Within LAK on r²SCAN geometries, an In atom (with a share of the trapped electrons; neighbours O at 2.13 and 2.42 Å; nearest metal Zn at 3.34 Å; 2.55 Å from the defect) at interstitial H (charge -1; as a hydroxyl; nearest metals Zn at 2.4 Å, In at 2.6 Å, In at 2.6 Å, In at 2.9 Å and Zn at 3.2 Å) in amorphous InGaZnO4 of low density (4.75 g/cm³) (remark: such values missed their lab check, which had only other elements; a learned potential made the glass; it may ionize in a larger cell; metals trap two of the electrons, and in HSE06 such forms are almost never as stable as charge +1) is found to have a quadrupole coupling C_Q of ¹¹⁵In of -421 MHz and a field-gradient asymmetry η of 0.50.
Within hybrid DFT (HSE06), Sr-doped polar orthorhombic ZrO2 (Pca2₁) with Sr on 6.25% of cation sites, compensating vacancies on 3.12% of O sites, and the dopants filling adjacent cation planes normal to b in turn (0 GPa, relaxed Zr30Sr2O62 supercell, single domain, 1-axis on the long axis, 3-axis on the polarization vector as defined from cubic fluorite) (remark: not checked against measurements) is found to have an elastic constant C11 of 289 GPa, an elastic constant C22 of 348 GPa, an elastic constant C33 of 363 GPa, an elastic constant C23 of 116 GPa, an elastic constant C13 of 85 GPa and an elastic constant C12 of 114 GPa.
Within optB88-vdW//rev-vdW-DF2, the loss of one N atom from adsorbed MoN(CO) to the Mo(110) surface, leaving Mo(CO)* and N* (remark: this method puts whole depositions too far uphill) is found to have a reaction energy (each species adsorbed separately) of 0.44 eV.
Within transition-state theory on rev-vdW-DF2//r²SCAN+rVV10, bis(ethylcyclopentadienyl)ruthenium adsorbed on a full inhibitor layer of acetic acid (bound by AcOH + OH* → C2H3O2* + H2O; 3.4 per nm²) on amorphous SiO2 with 4.1 OH per 100 Å² of surface (A = 1.45 nm² per cell) (remark: not checked against measurements; one patch of a glass that a learned potential made; the slab has a lower form; with estimated vibrations) is found to have a Arrhenius activation energy of molecular desorption (250 °C) of 0.63 eV, a log10 of the rate constant of molecular desorption in s⁻¹ (150 °C) of 10.7 and a log10 of the rate constant of molecular desorption in s⁻¹ (250 °C) of 12.2.
Within ωB97M-V//ωB97X-D3(BJ), gaseous ZrCl3(acac) (name: (acetylacetonato)trichlorozirconium) (remark: not checked against measurements) is found to have a vertical ionization energy of 9.72 eV, an adiabatic ionization energy of 9.10 eV, a vertical electron affinity of 1.12 eV, an adiabatic electron affinity of 1.69 eV and an anion vertical detachment energy of 2.18 eV.
Within rev-vdW-DF2, P in place of one Rh atom 0.5 Å below the Si-terminated MnP-type RhSi(011) surface (axes b < a < c, P relaxes off the site) (remark: this method missed its lab check on pure metals) is found to have a substitution energy (P taken from gaseous PH3 minus 3/2 H2, Rh returned to solid Rh) of 1.19 eV.
the alpha-PbO2-type polymorph of TiO2 with 1 beryllium and 2 tantalum co-substituted for titanium in every 16 formula units (lowest-energy configuration found, zero stress) was studied in DFT (PBEsol) (remark: the same calculation in r2SCAN+rVV10 missed its lab check; the rutile cell is partly reconstructed; the rutile cell can't hold a distortion that may lower it; the α-PbO2-type cell is partly reconstructed; these methods wrongly put other TiO2 phases below rutile; the α-PbO2-type cell's phonons weren't tested), where its energy relative to the rutile phase equals -3.3 meV per formula unit.
Within HSE06 ΔSCF on r²SCAN+rVV10 geometries, an O atom (bonded to C, and to Al of the surface) of intact adsorbed HCOOH on amorphous Al2O3 with 7.2 F atoms/nm² (coverage = 0.90/nm2) (remark: not checked against measurements; one small patch, and a learned potential made the glass; the surface is metastable, as it has a lower form) is found to have a core-level O 1s binding-energy shift (relative to O bonded to C in gaseous HCOOH) of 1.62 eV.
Within RPBE on rescaled r²SCAN geometries, the V_Pd–F complex in hexagonal Pd2Si in No. 189 (the lowest of the inequivalent Pd sites, F next to 1 Si, including the vacancy's formation, F taken from HF with release of H2, removed Pd referred to the pure element) (remark: not checked against measurements) is found to have a solution energy (without zero-point energy) of 2.40 eV and a solution energy (with zero-point energy from r2SCAN) of 2.35 eV.
Within DFT (PBEsol), P42/nmc tetragonal HfO2, Ba on 3.12% of cation sites, compensating O vacancies on 1.56% of O sites (in-plane lattice fixed to the polar phase's (001) plane at -1% biaxial strain, most stable orientation of this phase, one Hf31BaO63 special quasirandom structure) (remark: not checked against measurements; the tetragonal cell is distorted, and is tetragonal only on average) is found to have a mean optical permittivity of 5.15.
Within r²SCAN on r²SCAN+rVV10 geometries, an N atom (bonded to 2 C and Si, and to Ti of the surface; one of 2 alike) of intact adsorbed SiMe2(NMe2)2 on clean TiN(100) (coverage = 0.86/nm2) is found to have a Bader charge of N (ground state) of -1.47 e.
Within DFT (LDA), wurtzite GaN doped with 33.3% La on the cation sites (cell and ions relaxed to zero stress, single Ga32La16N48 SQS cell) (remark: not checked against measurements) is found to have a longitudinal sound speed along c at open circuit of 5.85 km/s.
Within HSE06 on r²SCAN geometries, an O atom (bonded to 1 In and 2 Ga; to 2 In and 1 Ga without the defect; 2.92 Å from the defect) at interstitial H (charge -1; as a hydroxyl; nearest metals Ga at 2.5 Å, In at 2.6 Å, In at 2.9 Å, Ga at 3.0 Å and In at 3.1 Å) in non-crystalline In-Ga oxide of metal composition In:Ga = 3:1 (remark: such values missed their lab check; a learned potential made the glass; metals trap two of the electrons, and in HSE06 such forms are almost never as stable as charge +1) is found to have a quadrupole coupling C_Q of ¹⁷O of 5.74 MHz.
antipolar orthorhombic (Pbca) ZrO2 with uncompensated vacancies on 4.69% of the O sites (stress-free, Zr32O61 cell) was studied in r²SCAN+rVV10, where its volume per cation site equals 33.46 Å³.
XeF2 adsorbed on hydroxylated anatase TiO2(001) with 4.7 × 10¹⁴ terminal OH per cm² (molecular adsorbate, areal density 0.78 nm⁻²) was studied in r²SCAN+rVV10 (remark: not checked against measurements; the real surface's reconstruction is left out; at best metastable, as a reacted form is lower in r2SCAN+rVV10), where its adsorption energy (negative if bound) equals -0.59 eV.
an O vacancy with added F near the interface of amorphous Al2O3 on amorphous In3GaZn2O8 (2.2 Å into the amorphous Al2O3 from interface 1) was studied in hybrid DFT (HSE06) (remark: one site in one model; a nearby site is lower; a lower state of another sort isn't counted; a lower structure may be missing; not checked against measurements), where its binding energy (positive if bound) relative to a free F atom (Fermi level at the VBM of amorphous In3GaZn2O8) equals 3.35 eV, its binding energy (positive if bound) relative to a free F atom (Fermi level at mid-gap of amorphous In3GaZn2O8) equals 4.48 eV and its binding energy (positive if bound) relative to a free F atom (Fermi level at the CBM of amorphous In3GaZn2O8) equals 5.62 eV.
Within RPBE, Cu diffusion along the (11-23)[1-100] symmetric tilt grain boundary in hcp Ru (remark: the same calculation in r2SCAN missed its lab check) is found to have a migration barrier of the pair of substitutional Cu and a vacancy on Ru sites (along [1-100]) of 1.14 eV, a migration barrier of the pair of substitutional Cu and a vacancy on Ru sites (along [11-2-2]) of 1.23 eV, a migration barrier of the Cu interstitial or interstitialcy (along [1-100]) of 0.41 eV and a migration barrier of the Cu interstitial or interstitialcy (along [11-2-2]) of 1.08 eV.
The reaction HCl(g) → HCl(surface, split or whole) on initially clean GaN(10-10) with 1.0 adsorbed HCl molecules per nm² (surface area of 0.99 nm² per cell) was studied in RPBE//r²SCAN+rVV10 (remark: not checked against measurements), where its mean reaction energy (from zero up to this coverage) equals -2.50 eV.
Within DFT (r2SCAN), an O atom (bonded to 1 In and 2 Ga; 3.02 Å from the defect) at an O vacancy holding two H (charge 0; as two H on metals; the missing O was bonded to 1 In and 2 Ga; nearest metals Ga at 2.1 Å, Ga at 2.4 Å, In at 2.5 Å, Ga at 2.9 Å and Ga at 3.3 Å) in amorphous In-Ga-Zn-O (In:Ga:Zn = 1:4:1) (remark: not checked against measurements; a learned potential made the glass; with the core hole its sign may differ) is found to have an initial-state O 1s binding-energy shift (relative to its element's mean in the defect-free film) of -0.41 eV and an initial-state O 1s binding-energy shift (relative to the same atom without the defect) of -0.13 eV.
Off-center S_Ti in orthorhombic TiSi2 in No. 70 (cell axes in order of increasing length a, b, c) was studied in LAK + defect scattering theory (remark: not checked against measurements), where its residual resistivity in the dilute limit (averaged over directions) equals 23.5 μΩ cm per at.%.
Within r²SCAN+rVV10, the etch step *WOCl + *Cl → WOCl2(g) (the W is an adatom, and takes Cl from the terrace) on W(110) with 3.5 Cl per nm² on its terrace (1.13 nm² cell) is found to have a zero-point correction to the activation barrier of -0.02 eV.
Within harmonic transition-state theory on rev-vdW-DF2, the reaction CH2CHCH2O* → CH2CHCH2* + O* on Cu(111) (remark: this method missed its lab check on barriers) is found to have a log10 of the forward rate constant in s⁻¹ (200 °C) of 5.4, a log10 of the forward rate constant in s⁻¹ (300 °C) of 6.7, a log10 of the forward rate constant in s⁻¹ (400 °C) of 7.7 and a log10 of the backward rate constant in s⁻¹ (300 °C, per site at unit coverages) of 7.9.
Within CCSD(T)//ωB97X-D3(BJ), the gas-phase dissociative electron attachment e⁻ + MoO2MeCl → MoO2Me + Cl⁻ (remark: not checked against measurements; some of this molecule's thresholds have a large triples correction) is found to have a thermochemical threshold energy at 0 K of 1.02 eV.
Within r²SCAN-D4//ωB97X-D3(BJ), the gas-phase dissociative ionization e⁻ + VCl3(NCO) → VCl2(NCO) + Cl⁺ + 2 e⁻ (remark: not checked against measurements) is found to have a thermochemical threshold energy at 0 K of 16.54 eV.
Within optB88-vdW//rev-vdW-DF2, the loss of one H atom from adsorbed CH3CHCH2 to the Ir(111) surface, leaving CH3CHCH* and H* (remark: not checked against measurements) is found to have a reaction energy (each species adsorbed separately) of -0.15 eV.
an individual iridium atom adsorbed on the (0001) surface of titanium under an equibiaxial compressive strain of 1.5% was studied in RPBE (remark: not checked against measurements), where its hopping diffusion barrier in the easiest direction equals 0.291 eV.
Within DD-PBE0 on HSE06 geometries, the point defect Ta(i) in beta-Si3N4 (charge 0, spin 1/2, about S6 symmetry, nucleus: Si with 4 N at 1.73 to 1.74 Å, 5.36 Å from the atom with the most spin, mean of 6 alike) is found to have a net spin on the atom (in its Voronoi cell) of 0.000 electrons.
a near-interface carbon interstitial in SiO2/4H-SiC(11-20) (0.9 Å into the amorphous SiO2 from interface 1, bonded to 1 C + 1 O at charge +2, bonded to 1 O at charge -2) was studied in hybrid DFT (HSE06) (remark: one site in one model; includes a wider rearrangement of the stack; the defect moves or rebonds away from this site; not converged with the cell's size; its depth differs with its charge; this method missed its lab check), where its effective correlation energy U (charge 0) equals 3.94 eV and its effective correlation energy U (charge -1) equals -1.19 eV.
Within RPBE on r²SCAN geometries, the coherent twin boundary with (10-11) as the twin plane in hexagonal Mg in No. 194 (remark: not checked against measurements) is found to have a fault energy of 81.8 mJ/m².
H2O* + Br* → HBr* + OH* on the Mo/N-terminated β-Mo2N(001) surface was studied in rev-vdW-DF2 (remark: this method missed its lab check; only an estimate, as no saddle converged; the top lies below the separated reactants or products), where its activation barrier from the separately adsorbed reactants equals 1.42 eV.
SiClN(CH3)2* on Ni/Si-terminated NiSi(111) was studied in rev-vdW-DF2 (remark: the surface itself rearranges), where its net Bader charge on the adsorbate equals -0.40 e, its work function change on adsorption (one adsorbate per 1.16 nm²) equals -0.59 eV and its highest harmonic wavenumber of the adsorbate equals 3028 cm-1.
a single gas-phase pair of neutral Al and Cu atoms (lowest-energy spin-unrestricted solution found) was studied in scalar-relativistic LDA (remark: unlike r2SCAN's), where its net number of unpaired spins (1.3 Å apart) equals 0.00 and its net number of unpaired spins (1.4 Å apart) equals 0.00.